Calculated properties

formula, case, method, remark, result
bare Ru(0001), "reaction Ru(tmm)(CO)3 → Ru(tmm)(CO)3* (between the inhibitors; Ru(tmm)(CO)3 = tricarbonyl(trimethylenemethane)ruthenium) at a full inhibitor layer of ethanol (bound by EtOH → C2H5O* + ½ H2; 5.7 per nm²), less one molecule per cell,, 1.57 nm² cell, gas at 10 Pa", transition-state theory on r2SCAN+rVV10, "not checked against measurements; from a constrained structure, not a true saddle; the inhibitors move aside, over an unknown barrier; the top may be a constrained point on the way into the layer; with estimated vibrations", "log10 of the net turnover frequency in s⁻¹ at 150 °C, neglecting competing reactions -4.5; log10 of the net turnover frequency in s⁻¹ at 250 °C, neglecting competing reactions -4.0; log10 of the net turnover frequency in s⁻¹ at 350 °C, neglecting competing reactions -3.6"
amorphous Si3N4 with 4.3 NH2 and 4.3 NH per nm², "reaction [C6H4N3]* + HfCp(NMe2)3 → NMe2* + [C6H4N3]Hf(C5H5)(NMe2)2 (HfCp(NMe2)3 = (cyclopentadienyl)tris(dimethylamido)hafnium) at a full inhibitor layer of benzotriazole (bound by benzotriazole + NH2* → C6H4N3* + NH3; 3.4 per nm²), 1.16 nm² cell, gas at 10 Pa", transition-state theory on ωB97M-V//r2SCAN+rVV10, "not checked against measurements; from a constrained structure, not a true saddle; its edge-sharing tetrahedra may be unusually reactive; one patch of a glass that a learned potential made; the final products' energy is unknown; the slab has a lower form; with estimated vibrations", "log10 of the net turnover frequency in s⁻¹ at 150 °C, neglecting competing reactions -53.3; log10 of the net turnover frequency in s⁻¹ at 250 °C, neglecting competing reactions -43.9; log10 of the net turnover frequency in s⁻¹ at 350 °C, neglecting competing reactions -37.6"
clean W(110), "reaction HfCl4 → HfCl3* + Cl* at a full inhibitor layer of pyrrole (bound by pyrrole → C4H4N* + ½ H2; 4.7 per nm²), 1.48 nm² cell, gas at 10 Pa", transition-state theory on optB88-vdW//r2SCAN+rVV10, "not checked against measurements; the product can fall back, so it assumes a further step that takes 1 s; with estimated vibrations", "log10 of the net turnover frequency in s⁻¹ at 150 °C, neglecting competing reactions -18.7; log10 of the net turnover frequency in s⁻¹ at 250 °C, neglecting competing reactions -17.8; log10 of the net turnover frequency in s⁻¹ at 350 °C, neglecting competing reactions -17.2"
non-crystalline HfO2 with 6.7 surface OH groups per square nanometer, "reaction AlMe3 → AlMe2* + Me* (AlMe3 = trimethylaluminium), 1.19 nm² cell, gas at 10 Pa", transition-state theory on HSE06-D3(BJ)//r2SCAN+rVV10, "r2SCAN+rVV10 missed its lab check on sticking probabilities; one patch of a glass that a learned potential made; the product can fall back, so it assumes a further step that takes 1 s; with estimated vibrations", "log10 of the net turnover frequency in s⁻¹ at 150 °C, neglecting competing reactions -0.2; log10 of the net turnover frequency in s⁻¹ at 250 °C, neglecting competing reactions -0.2; log10 of the net turnover frequency in s⁻¹ at 350 °C, neglecting competing reactions -1.1; log10 of the net turnover frequency in s⁻¹ at 450 °C, neglecting competing reactions -3.0"
non-crystalline Al2O3 with 7.2 surface OH groups per square nanometer, "reaction Mo(CO)6 → Mo(CO)5* + CO at a full inhibitor layer of pyridine (bound by pyridine → pyridine*; 0.9 per nm²), 1.11 nm² cell, gas at 10 Pa", transition-state theory on rev-vdW-DF2//r2SCAN+rVV10, not checked against measurements; one patch of a glass that a learned potential made; the slab has a lower form; with estimated vibrations, "log10 of the net turnover frequency in s⁻¹ at 150 °C, neglecting competing reactions -5.6; log10 of the net turnover frequency in s⁻¹ at 250 °C, neglecting competing reactions -4.6; log10 of the net turnover frequency in s⁻¹ at 350 °C, neglecting competing reactions -3.9"
non-crystalline SiO2 with 4.1 surface OH groups per square nanometer, "reaction C4H11O2Si* + H* → C4H10 + H2O2Si* at a full inhibitor layer of butyltrihydroxysilane (bound by Si(nBu)(OH)3 + H* → SiC4H11O2* + H2O; 2.8 per nm²), 1.45 nm² cell", transition-state theory on ωB97M-V//r2SCAN+rVV10, r2SCAN+rVV10 missed its lab check on layers' densities and losses; a higher saddle may lie on the way; one patch of a glass that a learned potential made; the slab has a lower form; with estimated vibrations, "log10 of the net turnover frequency in s⁻¹ at 150 °C, neglecting competing reactions -17.2; log10 of the net turnover frequency in s⁻¹ at 250 °C, neglecting competing reactions -11.4; log10 of the net turnover frequency in s⁻¹ at 350 °C, neglecting competing reactions -7.5; log10 of the net turnover frequency in s⁻¹ at 450 °C, neglecting competing reactions -4.7"